DFT results

We ran r²SCAN on the MnFeSi2 (111) surface in P2_1 and found that its E_surf is 2.0 J/m2.